DFT results

Crystal; Space group; Functional; Remark; Result
La2Pd2O5; P42/m; r2SCAN with spin–orbit coupling; "The undoped crystal's own electrons and holes change the coefficient by 10 μV/K or more up to 10¹⁸ per cm³ at 900 K, and the second set's often at heavier doping and lower temperature too. Those values hang on the gap, and on giving electrons and holes the same relaxation time. r2SCAN usually makes a gap too narrow. HSE06 gives these bands a gap of 2.84 eV; The holes are so heavy that they may hop rather than move in bands, which the calculation assumes"; intrinsic carrier concentration at 900 K 9e+16 per cm³
rhombohedral InCdPSe; No. 160; r2SCAN with spin–orbit coupling; The undoped crystal's own electrons and holes change the coefficient by 10 μV/K or more up to 10¹⁸ per cm³ at 900 K, and the second set's often at heavier doping and lower temperature too. Those values hang on the gap, and on giving electrons and holes the same relaxation time. r2SCAN usually makes a gap too narrow. HSE06 gives these bands a gap of 1.29 eV; "intrinsic carrier concentration at 600 K 1.3e+15 per cm³; intrinsic carrier concentration at 900 K 5.7e+16 per cm³"
triclinic SnCsSe3; No. 2; r2SCAN with spin–orbit coupling; The undoped crystal's own electrons and holes change the coefficient by 10 μV/K or more up to 10¹⁸ per cm³ at 900 K, and the second set's often at heavier doping and lower temperature too. Those values hang on the gap, and on giving electrons and holes the same relaxation time. r2SCAN usually makes a gap too narrow. HSE06 gives these bands a gap of 1.89 eV; intrinsic carrier concentration at 900 K 5.1e+16 per cm³
monoclinic IrAgS2; No. 11; r2SCAN with spin–orbit coupling; The undoped crystal's own electrons and holes change the coefficient by 10 μV/K or more up to 10¹⁸ per cm³ at 900 K, and the second set's often at heavier doping and lower temperature too. Those values hang on the gap, and on giving electrons and holes the same relaxation time. r2SCAN usually makes a gap too narrow. HSE06 gives these bands a gap of 1.82 eV; "intrinsic carrier concentration at 600 K 6.7e+15 per cm³; intrinsic carrier concentration at 900 K 4.2e+17 per cm³"
tetragonal BiSr4SbO; No. 107; r2SCAN with spin–orbit coupling; The undoped crystal's own electrons and holes change the coefficient by 10 μV/K or more up to 10¹⁸ per cm³ at 900 K, and the second set's often at heavier doping and lower temperature too. Those values hang on the gap, and on giving electrons and holes the same relaxation time. r2SCAN usually makes a gap too narrow. HSE06 gives these bands a gap of 1.11 eV; "intrinsic carrier concentration at 600 K 2e+15 per cm³; intrinsic carrier concentration at 900 K 9.4e+16 per cm³"
monoclinic ordered HgGeAs0.5P1.5; No. 5; HSE06 with spin–orbit coupling; -; "intrinsic carrier concentration at room temperature 7e+13 per cm³; intrinsic carrier concentration at 600 K 3.2e+16 per cm³; intrinsic carrier concentration at 900 K 3.8e+17 per cm³"
orthorhombic Ag2GeTe3; No. 36; r2SCAN with spin–orbit coupling; The undoped crystal's own electrons and holes change the coefficient by 10 μV/K or more up to 10¹⁸ per cm³ at 300 K, up to 10¹⁹ at 600 K and up to 10²⁰ at 900 K, and the second set's often at heavier doping and lower temperature too. Those values, of which some even have their sign reversed, hang on the gap, and on giving electrons and holes the same relaxation time. r2SCAN usually makes a gap too narrow. HSE06 gives these bands a gap of 0.44 eV; "intrinsic carrier concentration at room temperature 1.7e+17 per cm³; intrinsic carrier concentration at 600 K 5.1e+18 per cm³; intrinsic carrier concentration at 900 K 2.9e+19 per cm³"
triclinic NbSe2Cl2; No. 2; r2SCAN with spin–orbit coupling; The undoped crystal's own electrons and holes change the coefficient by 10 μV/K or more up to 10¹⁸ per cm³ at 900 K, and the second set's often at heavier doping and lower temperature too. Those values hang on the gap, and on giving electrons and holes the same relaxation time. r2SCAN usually makes a gap too narrow. HSE06 gives these bands a gap of 1.87 eV; "intrinsic carrier concentration at 600 K 6.7e+15 per cm³; intrinsic carrier concentration at 900 K 5.3e+17 per cm³"
1T-zirconium(IV) sulfide; -; r2SCAN with spin–orbit coupling; The undoped crystal's own electrons and holes change the coefficient by 10 μV/K or more up to 10¹⁸ per cm³ at 900 K, and the second set's often at heavier doping and lower temperature too. Those values hang on the gap, and on giving electrons and holes the same relaxation time. r2SCAN usually makes a gap too narrow. HSE06 gives these bands a gap of 1.66 eV; "intrinsic carrier concentration at 600 K 2.9e+15 per cm³; intrinsic carrier concentration at 900 K 2.3e+17 per cm³"
BiAs3S6; P21/m; r2SCAN with spin–orbit coupling; The undoped crystal's own electrons and holes change the coefficient by 10 μV/K or more up to 10¹⁹ per cm³ at 900 K, and the second set's often at heavier doping and lower temperature too. Those values hang on the gap, and on giving electrons and holes the same relaxation time. r2SCAN usually makes a gap too narrow. HSE06 gives these bands a gap of 1.26 eV; "intrinsic carrier concentration at 600 K 2.6e+16 per cm³; intrinsic carrier concentration at 900 K 8.9e+17 per cm³"
cubic PtBaAs; -; HSE06 with spin–orbit coupling; -; "intrinsic carrier concentration at room temperature 3.3e+20 per cm³; intrinsic carrier concentration at 600 K 4.5e+20 per cm³; intrinsic carrier concentration at 900 K 6.4e+20 per cm³"
tetragonal Sn2CdBeP4; No. 82; HSE06 with spin–orbit coupling; -; intrinsic carrier concentration at 900 K 3.7e+15 per cm³